Pr2MgNiO6 (R-3, rhombohedral), element: Ni / PBEsol, harmonic / softest optical mode frequency at q = 0 in GGA-PBEsol (negative if unstable) 78 1/cm / highest Γ-point phonon frequency without LO-TO splitting (PBEsol) 692 1/cm / PBEsol-calculated frequency of the lowest-lying cell-doubling phonon (negative for an unstable mode) 73 1/cm / PBEsol minimum phonon frequency ω_min (negative if imaginary, otherwise set to 0) 0 1/cm / maximum lattice vibrational frequency at the PBEsol level 708 1/cm / average phonon wavenumber in GGA-PBEsol 349 1/cm
ThCr2Si2-type SrPd2Sb2 (I4/mmm) / PBEsol, harmonic / softest optical mode frequency at q = 0 in GGA-PBEsol (negative if unstable) -42 1/cm / highest Γ-point phonon frequency without LO-TO splitting (PBEsol) 180 1/cm / PBEsol-calculated frequency of the lowest-lying cell-doubling phonon (negative for an unstable mode) -37 1/cm / PBEsol minimum phonon frequency ω_min (negative if imaginary, otherwise set to 0) -42 1/cm / maximum lattice vibrational frequency at the PBEsol level 188 1/cm
TmTe (Fm-3m, cubic), element: Te / PBEsol, harmonic / softest optical mode frequency at q = 0 in GGA-PBEsol (negative if unstable) 154 1/cm / highest Γ-point phonon frequency without LO-TO splitting (PBEsol) 154 1/cm / PBEsol-calculated frequency of the lowest-lying cell-doubling phonon (negative for an unstable mode) -32 1/cm / PBEsol minimum phonon frequency ω_min (negative if imaginary, otherwise set to 0) -32 1/cm / maximum lattice vibrational frequency at the PBEsol level 157 1/cm [measured: zone-centre TO phonon 115 cm⁻¹ (IR reflectivity)]
CrB-type TaB / PBEsol, harmonic / softest optical mode frequency at q = 0 in GGA-PBEsol (negative if unstable) 168 1/cm / highest Γ-point phonon frequency without LO-TO splitting (PBEsol) 607 1/cm / PBEsol-calculated frequency of the lowest-lying cell-doubling phonon (negative for an unstable mode) 131 1/cm / PBEsol minimum phonon frequency ω_min (negative if imaginary, otherwise set to 0) 0 1/cm / maximum lattice vibrational frequency at the PBEsol level 685 1/cm / average phonon wavenumber in GGA-PBEsol 377 1/cm
RbLiSi2Te3 (R3c, rhombohedral) / PBEsol, harmonic / softest optical mode frequency at q = 0 in GGA-PBEsol (negative if unstable) -11 1/cm / highest Γ-point phonon frequency without LO-TO splitting (PBEsol) 342 1/cm / PBEsol-calculated frequency of the lowest-lying cell-doubling phonon (negative for an unstable mode) -20 1/cm / PBEsol minimum phonon frequency ω_min (negative if imaginary, otherwise set to 0) -20 1/cm / maximum lattice vibrational frequency at the PBEsol level 343 1/cm
Sr2Zr7O16 (P-1, triclinic) / PBEsol, harmonic / softest optical mode frequency at q = 0 in GGA-PBEsol (negative if unstable) 102 1/cm / highest Γ-point phonon frequency without LO-TO splitting (PBEsol) 734 1/cm / PBEsol-calculated frequency of the lowest-lying cell-doubling phonon (negative for an unstable mode) 43 1/cm / PBEsol minimum phonon frequency ω_min (negative if imaginary, otherwise set to 0) 0 1/cm / maximum lattice vibrational frequency at the PBEsol level 739 1/cm / average phonon wavenumber in GGA-PBEsol 344 1/cm
elpasolite Cs2NaBiF6, element: F / PBEsol, harmonic / softest optical mode frequency at q = 0 in GGA-PBEsol (negative if unstable) 37 1/cm / highest Γ-point phonon frequency without LO-TO splitting (PBEsol) 447 1/cm / PBEsol-calculated frequency of the lowest-lying cell-doubling phonon (negative for an unstable mode) 38 1/cm / PBEsol minimum phonon frequency ω_min (negative if imaginary, otherwise set to 0) 0 1/cm / maximum lattice vibrational frequency at the PBEsol level 447 1/cm / average phonon wavenumber in GGA-PBEsol 151 1/cm
LiPdH3 (Pm-3m) / PBEsol, harmonic / softest optical mode frequency at q = 0 in GGA-PBEsol (negative if unstable) 153 1/cm / highest Γ-point phonon frequency without LO-TO splitting (PBEsol) 1645 1/cm / PBEsol-calculated frequency of the lowest-lying cell-doubling phonon (negative for an unstable mode) -82 1/cm / PBEsol minimum phonon frequency ω_min (negative if imaginary, otherwise set to 0) -82 1/cm / maximum lattice vibrational frequency at the PBEsol level 1770 1/cm / octahedral rotation mode frequency in PBEsol (negative values denote imaginary frequencies) -82 1/cm